DFT results

Formula & Symmetry & Theory & Remark & Result \\
\hline
lanthanum indium germanide (La5InGe2) & I4/mcm & r2SCAN meta-GGA & - & nearest neighbours (La–Ge) 3.06 Å; nearest neighbours (La–In) 3.53 Å \\
NiPt12Ga3 intermetallic & P4/mmm & r2SCAN meta-GGA & - & field gradient Vzz (Ni) 6.66 ×10²¹ V/m²; field gradient's asymmetry (Ni) 0.00; quadrupole coupling size (Ni) 26.1 MHz; highest NQR line (Ni) 13.0 MHz \\
silver vanadium oxide (AgV4O10) & P1 & r2SCAN+U & - & bulk over shear modulus 3.51; longitudinal sound speed 4.77 km/s; transverse sound speed 2.17 km/s; mean sound speed 2.44 km/s; Debye temperature 314 K; minimum lattice thermal conductivity 0.94 W/(m K) \\
SrZr2Pt2 & I4/mmm & r2SCAN meta-GGA & - & states at the Fermi level 0.52 per eV per atom \\
TiNb5 intermetallic & Cmmm & r2SCAN meta-GGA & - & absorption of a small sphere in water (400 to 700 nm) 14 μm²/μm³; absorption of a small sphere in water (700 to 1350 nm) 3.7 μm²/μm³ \\
yttrium nickel gallium germanide (Y2Ni2Ga7Ge) & I4mm & r2SCAN meta-GGA & - & field gradient Vzz (Ge) 13.1 ×10²¹ V/m²; field gradient's asymmetry (Ge) 0.00; quadrupole coupling size (Ge) 62.2 MHz; highest NQR line (Ge) 10.4 MHz \\
strontium magnesium silver germanide (Sr2MgAg4Ge3) & P-4m2 & r2SCAN meta-GGA & - & states at the Fermi level 0.44 per eV per atom \\
C18H16S2 & P-1 & r2SCAN+rVV10 & - & mean electron effective mass 4.40 electron masses \\
SrAgAl4 & Cmcm & r2SCAN meta-GGA & - & mean Bader charge (Sr) 1.24 e; mean Bader charge (Ag) -2.25 e; mean Bader charge (Al) 0.25 e \\
manganese scandium indium telluride (MnScInTe3) & P21/m & r2SCAN+rVV10 & - & electrons per atom (filled shells, In 5p) 1.1; electrons per atom (filled shells, Te 5s) 1.8; band centre from the valence band top (filled shells, Te 5s) -11.45 eV; electrons per atom (filled shells, Te 5p) 4.6; band centre from the valence band top (filled shells, Te 5p) -2.96 eV \\
CaMg8Ag4 intermetallic & I4/mmm & r2SCAN meta-GGA & metallic, and in good metals electrons carry most of the heat & bulk over shear modulus 2.14; longitudinal sound speed 4.60 km/s; transverse sound speed 2.47 km/s; mean sound speed 2.76 km/s; Debye temperature 298 K; minimum lattice thermal conductivity 0.70 W/(m K) \\
promethium uranium oxide (Pm6UO12) & R-3 & HSE06 hybrid DFT & 4f levels left out & theoretical band gap 3.58 eV \\
silver zinc fluoride (Ag5Zn2F12) & C2/m & r2SCAN meta-GGA & - & mean Bader basin volume (Ag) 17.3 Å³; mean Bader basin volume (Zn) 8.4 Å³; mean Bader basin volume (F) 13.5 Å³ \\
dysprosium molybdenum oxide (Dy2MoO6) & C2/c & r2SCAN shifted to the HSE06 gap & - & refractive index at 589 nm (along b) 2.14; refractive index at 589 nm (at 3° from c) 2.21; refractive index at 589 nm (nearly perpendicular to the bc plane) 2.26 \\
Sc2Fe3Ga intermetallic & R-3m & r2SCAN meta-GGA & - & electrons per atom (filled shells, Sc 3d) 1.9; band centre from the Fermi level (filled shells, Sc 3d) -1.61 eV; electrons per atom (filled shells, Fe 3d) 6.8; band centre from the Fermi level (filled shells, Fe 3d) -2.23 eV; electrons per atom (filled shells, Ga 4s) 1.3; band centre from the Fermi level (filled shells, Ga 4s) -7.18 eV \\
sodium yttrium scandium oxide (Na4Y3ScO8) & R-3m & r2SCAN meta-GGA & - & field gradient Vzz (Y) 8.21 ×10²¹ V/m²; field gradient's asymmetry (Y) 0.23; field gradient Vzz (Sc) 1.94 ×10²¹ V/m²; field gradient's asymmetry (Sc) 0.00; quadrupole coupling size (Sc) 10.3 MHz; highest NQR line (Sc) 2.21 MHz \\